Computed values

crystal & symmetry & functional & valence-band separation Ev1 − Ev2 within the VBM spin channel [eV] & energy offset to the valence-band maximum of the other spin channel [eV] \\
\hline
Na4EuGe2S6 & C2, No. 5 & DFT (r2SCAN) & 0.00 & 2.32 \\